formula, symmetry, system, theory, remark, result
hafnium fluoride (HfF4), No. 139, spin-unpolarized, r2SCAN, -, calculated band gap 5.88 eV
zinc-blende GaAs, F-43m, Al on As's site, the study of a defect in DD-RSH-CAM (with r2SCAN's lattice and size correction), -, "defect's donor level by DD-RSH-CAM, below the conduction-band bottom 1.20 eV; defect's acceptor level by DD-RSH-CAM, above the valence-band top 0.71 eV; defect's deepest level by DD-RSH-CAM, from the nearer band edge 0.71 eV"
potassium metaarsenate (KAsO3), No. 19, -, r2SCAN, -, bulk modulus 23 GPa
(101)-oriented B3 Ni5 surface, No. 140, spin-unpolarized, r2SCAN, -, surface energy 2.33 J/m2
TlBO3, R-3c, -, HSE06, -, calculated least direct gap 2.87 eV
Ac2SnTe, I41/amd, -, r2SCAN+rVV10, -, formation energy -1.41 eV/atom
Co1 Ga1 Lu1, No. 62, -, r2SCAN+rVV10, -, net magnetic moment 0.00 μB/atom
Fe5 Ni4, No. 139, -, r2SCAN, -, density 8.41 g/cm³; energy above competing phases 43 meV/atom; cohesive energy 4.70 eV/atom; states at Fermi level 0.44 per eV per atom
C1 N1 Y4, No. 166, -, r2SCAN, -, net magnetic moment 0.13 μB/atom
Ca3Pd4Si4, Immm, (001) surface, "learned potential, on a structure that it relaxed and DFT didn't", -, "adsorption energy of H by a learned potential, on a structure that it relaxed and DFT didn't -0.13 eV; adsorption energy of CO by a learned potential, on a structure that it relaxed and DFT didn't -1.05 eV; adsorption energy of H less that of CO by a learned potential, on a structure that it relaxed and DFT didn't 0.92 eV"
C1 Ga1 Ti6, No. 148, -, r2SCAN, -, shear modulus 61 GPa; Young's modulus 158 GPa
(211)-oriented B2 OsAl surface, -, -, r2SCAN, -, work function 4.98 eV
diarsenic pentaselenide (As2Se5), No. 43, (100) slab, r2SCAN, -, ionization energy 5.64 eV
Ga1 Ge2 La1 O7, No. 14, -, HSE06, -, net magnetic moment 0.00 μB/atom
Bi7 Os1 S48 Sb24, No. 1, -, r2SCAN+rVV10, -, bulk modulus 30 GPa
Bi3 O1 Sr6, No. 36, -, r2SCAN+rVV10, -, net magnetic moment 0.00 μB/atom
LiAg26F27, Fm-3m, (111) surface, r2SCAN, -, surface energy 0.53 J/m2
La4 Li1 O8 Rh1, No. 65, -, HSE06, -, calculated band gap 1.84 eV
Hf5 N2, No. 15, -, PBEsol, -, shear modulus 91 GPa; Young's modulus 233 GPa
(001)-oriented Ag2 Cd1 Ge1 Se1 Te3 surface, No. 8, -, r2SCAN+rVV10, may be polar, surface energy 0.59 J/m2
Co1 O3 Ra1, No. 12, -, r2SCAN, the magnetic order is undecided, largest atomic moment 0.80 μB; magnetisation 0.18 T; lead of parallel spins over the best other order 2 meV per magnetic atom
C1 Ge7 Hf24 O64, No. 111, -, r2SCAN, -, formation energy -3.26 eV/atom
Li2 O4 Pb1 Si1, No. 152, -, r2SCAN, -, bulk modulus 85 GPa
Ba2 Bi1 O6 Sb1, No. 148, -, HSE06, -, calculated least direct gap 4.00 eV; calculated band gap with spin-orbit coupling 2.60 eV
wolframite-type zinc tungsten oxide, -, neutral missing O atom (v_O), PBEsol, -, change of the net moment by a vacancy 0.00 μB
(11-1)-oriented Ba1 Mg8 S24 Zn15 surface, No. 1, -, r2SCAN, -, surface energy 0.45 J/m2
Lu1 O4 W1, No. 2, -, HSE06, -, formation energy -2.70 eV/atom
Ca4 Ga1 Sn3, No. 25, -, PBEsol, -, net magnetic moment 0.00 μB/atom
Ru1 Te3 V1, No. 11, -, r2SCAN+rVV10, -, largest atomic moment 1.33 μB; magnetisation 0.00 T; size of the spin polarisation at Fermi level 0.00 %; lead of parallel spins over the best other order -7 meV per magnetic atom
Be1 Co2, No. 139, -, r2SCAN, -, formation energy -0.11 eV/atom
As1 S1 Tm1, No. 62, -, r2SCAN, -, volume 19.9 Å³/atom
Al2 Au1 Ti1, No. 123, -, r2SCAN, -, density 7.72 g/cm³; energy above competing phases 154 meV/atom; cohesive energy 4.21 eV/atom; states at Fermi level 0.60 per eV per atom